Relaxed structures from a DFT study of F on O's site next to Hf on La's site in La2O3 (P-3m1)

They can include metastable forms and reference structures, such as a clean host or a free molecule. Learned potentials proposed many of the starting structures, and made any amorphous part.

A periodic cell (FHfLa47O71, charge +2), relaxed in HSE06:
120
Lattice="0 13.5758 0 11.757 -6.7879 0 0 -6.7879 -12.2783" pbc="T T T"
O 1.96 5.733 -11.492
O 9.79 -7.924 -11.388
O 11.745 -4.531 -11.383
O 1.96 -1.146 -11.389
O 5.888 -1.136 -11.388
O 3.933 2.257 -11.384
O 5.84 -7.886 -11.299
O 0.325 -4.578 -11.289
O 3.596 -4.578 -11.289
O 7.778 -4.546 -11.332
O 9.838 -1.098 -11.299
O 7.9 2.242 -11.332
Hf 1.961 -5.895 -10.914
La 11.732 -9.031 -10.759
La 3.946 -2.243 -10.76
La 0.036 4.514 -10.752
La 3.885 4.514 -10.752
La 7.826 -9.05 -10.714
La 9.769 -5.659 -10.73
La 5.748 -5.607 -10.714
La 7.852 -2.262 -10.715
La 1.961 1.124 -10.741
La 5.909 1.129 -10.73
La 9.93 1.181 -10.714
O 3.471 -6.608 -9.478
O 0.45 6.968 -9.477
O 9.933 -10.212 -9.271
O 5.745 -3.424 -9.272
O 1.961 3.475 -9.302
O 9.765 -3.401 -9.188
O 0.025 -0.023 -9.208
O 3.896 -0.022 -9.208
O 5.913 3.387 -9.188
O 7.881 -6.84 -9.136
F 1.961 -3.219 -9.1
O 7.797 -0.052 -9.136
La 1.96 5.752 -7.752
La 9.849 -7.908 -7.692
La 7.835 -4.591 -7.705
La 3.928 -4.526 -7.674
La 11.735 -4.462 -7.705
La 9.66 -1.209 -7.67
La 5.829 -1.12 -7.691
La 7.843 2.197 -7.705
La 3.943 2.326 -7.705
La 11.75 2.262 -7.674
La 6.018 5.579 -7.671
La 1.96 -1.013 -7.647
O 5.828 -5.714 -7.113
O 11.729 -2.173 -7.11
O 9.85 1.074 -7.112
O 3.949 4.615 -7.11
O 9.821 -5.646 -7.04
O 0.053 -2.277 -7.035
O 3.868 -2.276 -7.035
O 7.759 -2.326 -7.035
O 5.857 1.142 -7.04
O 1.96 1.223 -7.05
O 7.919 4.462 -7.035
O 1.961 7.985 -6.978
O 7.818 -4.575 -5.277
O 11.749 -4.458 -5.27
O 9.722 -1.159 -5.255
O 7.86 2.213 -5.277
O 3.929 2.33 -5.27
O 5.956 5.629 -5.255
O 9.833 -7.908 -5.25
O 3.95 -4.533 -5.244
O 1.961 -1.066 -5.23
O 5.845 -1.12 -5.249
O 11.728 2.254 -5.244
O 1.96 5.663 -5.227
La 5.88 -5.679 -4.587
La 9.81 -5.642 -4.586
La 0.013 -2.27 -4.599
La 3.908 -2.27 -4.599
La 7.769 -2.315 -4.572
La 11.727 -2.21 -4.622
La 5.868 1.146 -4.586
La 9.798 1.109 -4.587
La 1.96 1.2 -4.608
La 7.909 4.473 -4.572
La 3.95 4.578 -4.623
La 1.961 7.936 -4.577
O 5.894 -3.4 -3.09
O 9.741 -3.409 -3.05
O 11.704 -0.025 -3.084
O 5.936 3.379 -3.051
O 9.785 3.388 -3.089
O 3.974 6.763 -3.085
O 1.961 10.196 -3.114
O 7.761 0.008 -2.997
O 0.023 0.065 -3.036
O 3.898 0.065 -3.036
O 1.96 3.323 -2.986
O 7.917 6.796 -2.998
La 1.96 -1.159 -1.646
La 9.763 -1.14 -1.553
La 5.914 5.648 -1.553
La 7.883 -4.531 -1.517
La 5.868 -1.099 -1.518
La 11.729 2.247 -1.548
La 0.069 2.253 -1.544
La 3.852 2.253 -1.544
La 7.795 2.257 -1.517
La 1.96 5.638 -1.547
La 9.81 5.688 -1.518
La 3.949 9.035 -1.549
O 3.918 -2.276 -0.899
O 11.736 -2.276 -0.878
O 9.771 1.131 -0.88
O 3.942 4.512 -0.878
O 1.961 7.906 -0.919
O 5.907 7.919 -0.88
O 0.003 11.3 -0.899
O 9.887 -5.614 -0.8
O 7.797 -2.261 -0.847
O 1.961 1.035 -0.78
O 5.791 1.174 -0.8
O 7.881 4.527 -0.848

A periodic cell (FHfLa47O71, charge +2), relaxed in DD-r2SCAN (22.5% exact exchange):
120
Lattice="0 13.59 0 11.7693 -6.795 0 0 -6.795 -12.2225" pbc="T T T"
O 1.961 5.755 -11.435
O 5.844 -7.886 -11.252
O 9.804 -7.924 -11.336
O 7.786 -4.54 -11.287
O 11.757 -4.525 -11.332
O 1.961 -1.143 -11.329
O 5.888 -1.129 -11.336
O 9.848 -1.091 -11.252
O 3.935 2.27 -11.332
O 7.906 2.255 -11.287
O 0.33 -4.579 -11.225
O 3.593 -4.579 -11.225
Hf 1.961 -5.889 -10.865
La 7.835 -9.049 -10.667
La 11.745 -9.035 -10.705
La 9.779 -5.654 -10.681
La 5.765 -5.61 -10.661
La 7.857 -2.254 -10.667
La 3.947 -2.24 -10.705
La 1.961 1.135 -10.69
La 5.914 1.141 -10.681
La 9.927 1.185 -10.661
La 0.034 4.53 -10.699
La 3.889 4.53 -10.699
O 3.478 -6.61 -9.427
O 0.445 6.98 -9.427
O 1.961 3.477 -9.258
O 9.92 -10.208 -9.228
O 5.772 -3.413 -9.228
O 9.778 -3.393 -9.159
O 0.02 -0.01 -9.172
O 3.902 -0.01 -9.172
O 5.914 3.402 -9.159
O 7.873 -6.826 -9.12
F 1.961 -3.228 -9.062
O 7.819 -0.031 -9.12
La 9.856 -7.91 -7.67
La 7.838 -4.578 -7.685
La 3.926 -4.528 -7.654
La 11.748 -4.464 -7.685
La 9.681 -1.196 -7.651
La 5.836 -1.115 -7.67
La 7.855 2.217 -7.685
La 3.944 2.331 -7.685
La 11.766 2.267 -7.654
La 6.011 5.599 -7.651
La 1.961 5.761 -7.718
La 1.961 -1.011 -7.626
O 5.832 -5.709 -7.09
O 11.741 -2.173 -7.085
O 9.86 1.086 -7.09
O 3.951 4.622 -7.085
O 9.824 -5.644 -7.024
O 0.051 -2.273 -7.02
O 3.872 -2.273 -7.02
O 7.775 -2.309 -7.017
O 1.961 1.224 -7.029
O 5.868 1.151 -7.024
O 7.918 4.486 -7.017
O 1.961 8.001 -6.947
O 7.824 -4.563 -5.256
O 11.761 -4.461 -5.252
O 7.868 2.232 -5.256
O 3.931 2.333 -5.252
O 9.842 -7.909 -5.232
O 3.953 -4.53 -5.219
O 1.961 -1.066 -5.208
O 5.851 -1.115 -5.232
O 9.737 -1.149 -5.233
O 11.739 2.265 -5.219
O 5.955 5.646 -5.233
O 1.961 5.674 -5.202
La 5.887 -5.675 -4.568
La 9.817 -5.639 -4.571
La 0.009 -2.266 -4.578
La 3.914 -2.266 -4.578
La 7.781 -2.299 -4.554
La 11.741 -2.212 -4.598
La 9.805 1.12 -4.568
La 1.961 1.204 -4.59
La 5.875 1.156 -4.571
La 7.911 4.495 -4.554
La 3.951 4.583 -4.598
La 1.961 7.95 -4.55
O 5.896 -3.389 -3.074
O 11.723 -0.018 -3.067
O 9.796 3.406 -3.074
O 3.969 6.777 -3.067
O 1.961 10.209 -3.097
O 9.767 -3.405 -3.044
O 7.774 0.018 -3.003
O 0.02 0.069 -3.029
O 3.903 0.069 -3.029
O 1.961 3.34 -2.986
O 5.925 3.39 -3.044
O 7.918 6.813 -3.003
La 1.961 -1.151 -1.645
La 9.778 -1.132 -1.556
La 11.743 2.259 -1.552
La 5.914 5.663 -1.556
La 3.95 9.054 -1.552
La 7.887 -4.525 -1.521
La 5.871 -1.095 -1.523
La 0.065 2.263 -1.543
La 3.858 2.263 -1.543
La 7.805 2.27 -1.521
La 1.961 5.654 -1.55
La 9.821 5.7 -1.523
O 3.918 -2.267 -0.901
O 7.807 -2.253 -0.857
O 11.75 -2.274 -0.877
O 9.78 1.141 -0.887
O 3.943 4.521 -0.877
O 7.885 4.542 -0.857
O 1.961 7.921 -0.919
O 5.912 7.936 -0.887
O 0.005 11.322 -0.901
O 9.895 -5.611 -0.805
O 1.961 1.047 -0.777
O 5.797 1.184 -0.804

A periodic cell (FHfLa47O71, charge +2), relaxed in r2SCAN:
120
Lattice="0 13.632 0 11.8057 -6.816 0 0 -6.816 -12.2535" pbc="T T T"
O 1.968 5.772 -11.465
O 9.833 -7.948 -11.366
O 11.794 -4.539 -11.362
O 1.967 -1.146 -11.36
O 5.908 -1.132 -11.366
O 3.947 2.277 -11.362
O 5.863 -7.91 -11.279
O 0.332 -4.592 -11.253
O 3.603 -4.592 -11.253
O 7.81 -4.556 -11.314
O 9.877 -1.094 -11.279
O 7.931 2.26 -11.314
Hf 1.968 -5.909 -10.893
La 7.86 -9.079 -10.692
La 11.782 -9.064 -10.732
La 9.81 -5.672 -10.706
La 5.78 -5.627 -10.686
La 7.881 -2.263 -10.692
La 3.959 -2.248 -10.732
La 1.968 1.139 -10.716
La 5.931 1.144 -10.706
La 9.961 1.19 -10.686
La 0.034 4.544 -10.724
La 3.901 4.544 -10.724
O 3.487 -6.632 -9.451
O 0.448 7 -9.451
O 9.953 -10.239 -9.255
O 5.788 -3.423 -9.255
O 1.968 3.491 -9.285
O 9.809 -3.406 -9.181
O 0.021 -0.01 -9.195
O 3.914 -0.01 -9.195
O 5.932 3.41 -9.181
O 7.903 -6.849 -9.138
F 1.968 -3.239 -9.084
O 7.838 -0.033 -9.138
La 9.886 -7.933 -7.692
La 7.862 -4.594 -7.706
La 3.937 -4.54 -7.676
La 11.784 -4.477 -7.706
La 9.71 -1.2 -7.674
La 5.855 -1.117 -7.692
La 7.878 2.222 -7.706
La 3.957 2.339 -7.706
La 11.804 2.276 -7.676
La 6.031 5.616 -7.674
La 1.967 5.78 -7.74
La 1.968 -1.014 -7.647
O 5.849 -5.726 -7.109
O 11.777 -2.179 -7.102
O 9.892 1.09 -7.109
O 3.963 4.637 -7.102
O 9.856 -5.661 -7.04
O 0.051 -2.279 -7.037
O 3.884 -2.279 -7.037
O 7.798 -2.319 -7.035
O 1.967 1.23 -7.047
O 5.885 1.155 -7.04
O 7.943 4.497 -7.035
O 1.968 8.026 -6.964
O 7.848 -4.579 -5.27
O 11.797 -4.474 -5.264
O 7.892 2.237 -5.27
O 3.943 2.342 -5.264
O 9.872 -7.933 -5.244
O 3.965 -4.543 -5.233
O 9.766 -1.152 -5.247
O 1.967 -1.068 -5.221
O 5.869 -1.117 -5.244
O 11.776 2.273 -5.233
O 1.968 5.692 -5.214
O 5.975 5.664 -5.247
La 5.904 -5.692 -4.578
La 9.848 -5.656 -4.58
La 0.009 -2.273 -4.589
La 3.926 -2.273 -4.589
La 7.805 -2.309 -4.564
La 11.776 -2.217 -4.609
La 9.836 1.124 -4.578
La 1.967 1.209 -4.6
La 5.892 1.16 -4.58
La 7.936 4.507 -4.564
La 3.964 4.599 -4.609
La 1.968 7.975 -4.56
O 5.915 -3.401 -3.084
O 9.794 -3.415 -3.052
O 11.757 -0.018 -3.077
O 5.947 3.401 -3.052
O 9.826 3.415 -3.084
O 3.984 6.798 -3.077
O 1.968 10.241 -3.106
O 7.796 0.018 -3.006
O 0.02 0.071 -3.036
O 3.915 0.071 -3.036
O 1.967 3.349 -2.99
O 7.944 6.834 -3.006
La 1.968 -1.154 -1.653
La 9.807 -1.136 -1.562
La 11.779 2.266 -1.557
La 1.967 5.671 -1.556
La 5.933 5.68 -1.562
La 3.962 9.083 -1.557
La 7.913 -4.54 -1.527
La 5.89 -1.098 -1.529
La 0.066 2.271 -1.549
La 3.869 2.271 -1.549
La 7.828 2.276 -1.527
La 9.851 5.719 -1.529
O 3.931 -2.274 -0.904
O 7.831 -2.261 -0.859
O 11.785 -2.28 -0.88
O 9.81 1.145 -0.889
O 3.955 4.536 -0.88
O 7.91 4.555 -0.859
O 1.968 7.945 -0.923
O 5.931 7.961 -0.889
O 0.004 11.358 -0.904
O 9.927 -5.628 -0.806
O 1.967 1.049 -0.78
O 5.814 1.188 -0.806
